Simulation summary

According to r²SCAN, tetragonal Sc<sub>2</sub>ZnGe<sub>2</sub> (space group P4/mbm) has a ΔH<sub>f</sub> of -0.72 eV per atom. According to HSE06, delafossite YCuO<sub>2</sub> (space group R-3m) has a theoretical lowest direct bandgap of 4.02 eV. According to r²SCAN, a (021)-oriented orthorhombic ZrNb<sub>3</sub>C<sub>4</sub> surface (space group Cmmm) has a specific surface energy of 1.60 J/m². According to band alignment (HSE06, as a correction to r2SCAN+rVV10), a (100)-oriented orthorhombic KNdCdTe<sub>3</sub> surface (space group Cmcm) (atoms: as cut, against: water) (remark: a learned potential puts a cut that couldn't be used 0.06 J/m² lower) has a HER driving force of conduction-band electrons at pH 7 from HSE06 of 1.32 eV, a VBM offset below the O₂/H₂O redox level at pH 7 (HSE06) of -0.66 eV and a lower of the HSE06 driving forces for hydrogen and oxygen evolution at pH 7 of -0.66 eV.